compound & space group & method & states at the Fermi level [per eV per atom] \\
\hline
Fe6CoRu & R-3m & r²SCAN & 0.48 \\
Zr5TaRu4 & P4/mmm & r²SCAN & 0.43 \\